Simulation summary

1. adsorbed HCl + adsorbed O → adsorbed OH + adsorbed Cl over W(110): rev-vdW-DF2 (remark: not checked against measurements) reaction energy (each species adsorbed separately) -1.09 eV
2. single Zn impurity atom in low-density glassy SiO2, most stable site in each amorphous cell, cell-averaged: PBEsol on r2SCAN geometries (remark: not checked against measurements; the glass is a bond-switching model) transition level above valence band (+2/0) 1.98 eV
3. tetragonal SnO2 (P42/mnm) with 4.17% of the Sn atoms replaced by Sb (1.1×10²¹ cm⁻³), neutral dopants in a periodic supercell, undoped r2SCAN lattice parameters, without SOC: TASK on r2SCAN geometries (remark: the same calculation in HSE06 missed its lab check) theoretical change in the band gap (undoped host with as many electrons in jellium) -0.021 eV, rise of the absorption edge (undoped host with as many electrons in jellium) 1.390 eV, optical effective mass (undoped host with as many electrons in jellium) 0.412 m_e, unscreened plasma energy (undoped host with as many electrons in jellium) 1.96 eV
4. monoclinic ZrO2 in P21/c, Nb on Zr's site, in its lowest form at each charge: DD-r2SCAN (remark: the supercell may bias an open shell's anisotropy; not checked against measurements) lowest principal value of the elastic dipole (positive if it expands the crystal) (charge 0) -5.2 eV, middle principal value of the elastic dipole (positive if it expands the crystal) (charge 0) -2.6 eV, highest principal value of the elastic dipole (positive if it expands the crystal) (charge 0) -0.8 eV
5. YAG (yttrium aluminum garnet) in Ia-3d, interstitial As atom: r2SCAN meta-GGA (remark: this charge state isn't settled) distance from the As atom to its nearest neighbour, O (charge +5) 1.75 Å, distance from the As atom to its nearest neighbour, O (charge +3) 1.73 Å, distance from the As atom to its nearest neighbour, O (charge +1) 1.85 Å, distance from the As atom to its nearest neighbour, O (charge -1) 1.88 Å
6. gas-phase reaction Zr(NH2)(NMe2)3 → Zr(NH2)(NMe2)2 + NMe2: a collision-limit estimate on PBE0-D3(BJ) (remark: not checked against measurements) log10 of an upper bound on the high-pressure rate constant in s⁻¹ (200 °C) -19.1, log10 of an upper bound on the high-pressure rate constant in s⁻¹ (300 °C) -12.4, log10 of an upper bound on the high-pressure rate constant in s⁻¹ (400 °C) -7.8
7. interstitial H in a non-crystalline In-Ga-Zn mixed oxide (In:Ga:Zn = 5:1:6 by moles of metal), -1 charge state, H–Zn and H–In bond lengths 1.68 and 1.96 Å, shortest H···O distance 2.67 Å: r2SCAN meta-GGA (remark: a learned potential made the glass; this method's wavenumbers just missed their lab check) highest harmonic wavenumber of H 1425 cm-1, Bader charge of H -0.45 e
8. gas-phase reaction between SnCl4 and SiCl2 yielding the insertion product Sn(SiCl3)Cl3: transition-state theory with Eckart tunneling on r2SCAN-D4//ωB97X-D3(BJ) (remark: the same calculation in ωB97M-V missed its lab check on rates; overstated, as the saddle lies below the reactants; may be far slower at low pressure) log10 of the rate constant in cm³ molecule⁻¹ s⁻¹ (100 °C, high-pressure limit) -11.7, log10 of the rate constant in cm³ molecule⁻¹ s⁻¹ (200 °C, high-pressure limit) -12.4, log10 of the rate constant in cm³ molecule⁻¹ s⁻¹ (300 °C, high-pressure limit) -12.8, log10 of the rate constant in cm³ molecule⁻¹ s⁻¹ (400 °C, high-pressure limit) -13.0
9. borophosphosilicate glass (Si28B6P4O75, B:P:Si = 3:2:14), one triplet O2 molecule, at one cell's bottleneck, in a ring of 5 Si, 1 B, 1 P and 7 O atoms, centred 2.21 Å from the nearest atom of the undisturbed glass, closest contact O to B 2.46 Å, at the transition state: r2SCAN+rVV10 (remark: the glass is a bond-switching model; the search can miss sites where the gas takes an electron or reacts) harmonic wavenumber of the guest with the glass held still (highest mode) 1620 cm-1, harmonic wavenumber of the guest with the glass held still (2nd highest mode) 260 cm-1, harmonic wavenumber of the guest with the glass held still (3rd highest mode) 220 cm-1, harmonic wavenumber of the guest with the glass held still (4th highest mode) 160 cm-1, harmonic wavenumber of the guest with the glass held still (5th highest mode) 150 cm-1
10. gas-phase dissociative ionization e⁻ + P(OEt) → P⁺ + OEt + 2 e⁻: B2GP-PLYP-D3(BJ)//ωB97X-D3(BJ) (remark: not checked against measurements; a structure keeps a stray imaginary mode) thermochemical threshold energy at 0 K 13.63 eV
11. monoclinic HfO2 in P21/c, vacancy of O next to a vacancy of O, charge -3, spin 1/2, on the O site with 4 Hf at a mean 2.20 Å and the O site with 4 Hf at a mean 2.20 Å, about Ci symmetry, nucleus: Hf with 6 O at 2.06 to 2.28 Å, 3.36 Å from the atom with the most spin, mean of 2 alike: HSE06 hybrid DFT (remark: hardly checked against measurements for such a metal; the orbital term is left out, and may be large; the isotropic part lacks core polarization) principal ¹⁷⁷Hf hyperfine value (smallest in size) 30.7 MHz, principal ¹⁷⁷Hf hyperfine value (middle in size) 35.1 MHz, principal ¹⁷⁷Hf hyperfine value (largest in size) 40.5 MHz
12. reduced-density amorphous InGaZnO4 (ρ = 5.53 g cm⁻³), Ga atom (bonded to 4 O; 3.59 Å from the defect) at interstitial H (charge -1; as H on metal; nearest metals Zn at 1.7 Å, In at 1.9 Å, Zn at 2.9 Å, In at 2.9 Å and In at 3.4 Å): LAK on r2SCAN geometries (remark: such values missed their lab check; a learned potential made the glass; usually not the lowest form at this charge; the sign means little, as η is near 1) quadrupole coupling C_Q of ⁷¹Ga 13.4 MHz
13. gas-phase ion-pair formation e⁻ + GaMe2(NSi2H6) → GaMe(NSi2H6)⁺ + CH3⁻ + e⁻: r2SCAN-D4//ωB97X-D3(BJ) (remark: not checked against measurements) thermochemical threshold energy at 0 K 9.46 eV
14. O-doped (20-21)[1-210] symmetric tilt GB in hcp Ru, solute coverage of one atom per 0.72 nm²: DFT (PBEsol) (remark: only its sign in r2SCAN was checked against measurements) Rice-Wang change in the work of separation per solute atom (negative if embrittling) (solute at its most stable site on either fracture surface) -3.08 eV
15. molecular O2 interstitial defect in amorphous InGaO (In/Ga = 3/1), charge 0, as a triplet O2 molecule, with O bonded to In at 2.57 Å, and O bonded to In at 2.47 Å: r2SCAN meta-GGA (remark: a learned potential made the glass) O-O bond length 1.219 Å, highest harmonic wavenumber of the defect's atoms, with the host held 1453 cm-1, mean Bader charge of that O -0.10 e
16. amorphous Al2O3 surface with an OH density of 7.2 nm⁻², MoCl5 adsorbed on a full inhibitor layer of 1,2,4-triazole (bound by triazole + OH* → C2H2N3* + H2O; 2.7 per nm²), less one molecule per cell,, at a gas pressure of 10 Pa, in a 1.11 nm² simulation cell: transition-state theory on rev-vdW-DF2//r2SCAN+rVV10 (remark: not checked against measurements; one patch of a glass that a learned potential made; the slab has a lower form; with estimated vibrations) log10 of the equilibrium fractional coverage by the intact molecule, ignoring reactions (400 °C) -2.4
17. substitutional iridium on an ruthenium site in a-Ru70Ta30, average over sites: RPBE on r2SCAN geometries (remark: not checked against measurements; a learned potential made the glass; sites were chosen for an easy hop of the host's atom) binding energy to a neighbouring Ru vacancy (positive if they attract) 0.02 eV, barrier to hop into a neighbouring Ru vacancy 0.41 eV
18. cleavage of cyclo[C(CH2CH3)(SiI)CHCHCHCH]* into (EtCp)* and SiI* on the Ru/Si-terminated (110) facet of RuSi (structure type CsCl): harmonic transition-state theory on RPBE//rev-vdW-DF2 log10 of the forward rate constant in s⁻¹ (200 °C) 7.5, log10 of the forward rate constant in s⁻¹ (300 °C) 8.6, log10 of the forward rate constant in s⁻¹ (400 °C) 9.4, log10 of the backward rate constant in s⁻¹ (300 °C, per site at unit coverages) 8.4
19. beta-gallia in C2/m, interstitial Fe atom: DD-RSH-CAM (remark: a lower state may be missing; this method missed its lab check on levels) zero phonon line (hole capture at charge +2) 3.57 eV, relaxation energy (hole capture at charge +2) 1.65 eV, emission peak if radiative (hole capture at charge +2) 1.92 eV, emission width at 300 K (hole capture at charge +2) 0.81 eV
20. reaction Zr(N(CH3)2)4* → Zr(CH3NCH2)(N(CH3)2)3* + H* on Si-terminated ZrSi2(021) (axes c < a < b): rev-vdW-DF2 C-H distance in the transition state (breaking bond) 1.45 Å, magnitude of the transition state's imaginary frequency (rigid slab) 1029 cm-1, net Bader charge on the adsorbate in the transition state -1.36 e, zero-point correction to the forward barrier -0.17 eV
21. H adatom on bcc Mo(110), one per surface cell, slab supercell with a 112 Å² surface area per side: r2SCAN + Boltzmann transport (remark: this method missed its lab check) diffuseness 1 - p of electron scattering (share of drift momentum lost, 0 if specular) 0.179, added resistivity times thickness per surface of a thick film (averaged over current directions) 1.88 μΩ cm nm, added resistivity times thickness per surface of a thick film (current along [001]) 2.19 μΩ cm nm, added resistivity times thickness per surface of a thick film (current along [1-10]) 1.57 μΩ cm nm, diffuse-scattering cross-section per defect 8.1 Å², rise in resistivity times thickness over the clean surface's, scaled to one defect per nm² 0.86 μΩ cm nm
22. amorphous 2:1:1 indium-gallium-zinc oxide, In atom (bonded to 6 O; to 5 O without the defect; 3.65 Å from the defect) at an O vacancy holding one H (charge -1; as H on metal; the missing O was bonded to 1 In, 1 Ga and 2 Zn; nearest metals In at 1.8 Å, Zn at 2.0 Å, Zn at 2.3 Å, Ga at 2.7 Å and Ga at 3.5 Å): r2SCAN meta-GGA (remark: not checked against measurements; a learned potential made the glass; it may ionize in a larger cell; metals trap two of the electrons, and in HSE06 such forms are almost never as stable as charge +1; without the cell's charged background, about 0.2 eV higher per unit of positive charge; with the core hole its sign may differ) initial-state In 1s binding-energy shift (relative to its element's mean in the defect-free film) 0.31 eV, initial-state In 1s binding-energy shift (relative to the same atom without the defect) 0.07 eV
23. fourth transition state in the aqueous cleavage of the Si-N bond of Si(NHSiH3)2F-NHSiH3 (a cluster model of silicon nitride) by water (helped by H2SO4), 3 further explicit waters, etchant at 1 mol/L, its parts already together, associative path; at this point: 2 H transfers: ωB97M-V/SMD//B3LYP-D4 Si-N Wiberg bond order (bond to the leaving group) 0.45, intrinsic atomic orbital charge on the central Si 1.76 e, intrinsic atomic orbital charge on the leaving N -0.92 e
24. Al(CH2CHCH2)(C2H5)2(ads) → Al(C2H5)2(ads) + CH2CHCH2(ads) on mixed-terminated (Al/Rh) RhAl(110): RPBE//rev-vdW-DF2 activation barrier from the adsorbed reactant 0.27 eV, energy of the transition state relative to the gas-phase reactant -0.30 eV